DFT results

Formula & Space group & Case & Method & Remark & Surface energy [J/m2] \\
\hline
(001)-oriented NaSr4O4F surface & I4/m & - & PBEsol & - & 0.53 \\
(11-20)-oriented Cu2Ga surface & R3m & - & PBEsol & - & 1.37 \\
Na3VO4 & I-42m & (101) surface & r2SCAN & - & 0.61 \\
(221)-oriented Cu3Au-type Pt3Pb surface & - & - & r2SCAN & - & 1.13 \\
(12-32)-oriented Ni2Si3P3 surface & R-3 & without spin polarization & r2SCAN & - & 1.16 \\
CuZnGaO2(SO4) & Cc & (100) face & r2SCAN & may be polar & 0.35 \\
(110)-oriented Rb2GdScO4 surface & P2/m & - & r2SCAN+rVV10 & - & 0.83 \\
BaYS2 & R-3m & (10-14) surface & PBEsol & - & 0.54 \\
(1-10)-oriented TiGeF6 surface & P-1 & - & r2SCAN & - & 0.23 \\
(12-1)-oriented Pt2BP7F24 surface & Pm & - & r2SCAN+rVV10 & - & 0.10 \\
CuPN2 & I-42d & (101) surface & r2SCAN & may be polar & 1.77 \\
(21-30)-oriented Sr3AgAsTe2 surface & P6_3/mmc & - & r2SCAN+rVV10 & perhaps lowered by a distortion & 0.79 \\
C15 ScAl2 & Fd-3m & (100) surface & r2SCAN & - & 1.54 \\
(001)-oriented Bi2Ti2O7 surface & Ima2 & - & r2SCAN & - & 0.84 \\
Ca2BiSbO6 & R3 & (0001) surface & r2SCAN & may be polar & 0.99 \\
LiCa2AlSi2 & Pmc21 & (011) surface & r2SCAN & - & 0.86 \\
CaTiF5 & C2/c & (11-2) surface & r2SCAN+U+rVV10 & - & 0.59 \\
(10-11)-oriented Ti2VN3 surface & P6_3/mmc & - & r2SCAN & - & 2.06 \\
(2-1-11)-oriented Zn6Ga2O9 surface & P-31m & - & r2SCAN & - & 1.06 \\
(11-1)-oriented Ag4HgGe2S7 surface & Cc & - & r2SCAN & may be polar & 0.32 \\
(0001)-oriented KSc12S16 surface & R-3m & - & r2SCAN+rVV10 & - & 0.20 \\
(01-13)-oriented Sc(SH)S surface & P3m1 & - & r2SCAN & - & 0.36 \\
Tc2MnPd3 & P-62m & (11-21) surface & r2SCAN & - & 1.91 \\
(01-11)-oriented KSc2AsS2 surface & P-3m1 & - & r2SCAN+rVV10 & - & 0.77 \\
YSc2Ge6SbTe12 & C2/m & (131) surface & r2SCAN+rVV10 & - & 0.49 \\
(111)-oriented Ta2FeOsAl2 surface & C2/m & - & r2SCAN & - & 2.62 \\
(10-11)-oriented NiHf6Te8 surface & R-3 & without spin polarization & r2SCAN & - & 0.26 \\
(0001)-oriented K3Ta3Si2O13 surface & P-62m & - & r2SCAN & - & 0.70 \\
(120)-oriented Al5As3S3 surface & I2_12_12_1 & - & r2SCAN+rVV10 & - & 0.93 \\
VO[BO2F(OH)] & P-1 & (1-10) surface & r2SCAN+U+rVV10 & perhaps lowered by a distortion & 0.28 \\
(100)-oriented AgAu2Al3O6 surface & C2/m & - & r2SCAN & - & 0.96 \\
(0001)-oriented Ni2Ge surface & P6_3/mmc & without spin polarization & r2SCAN & - & 1.47 \\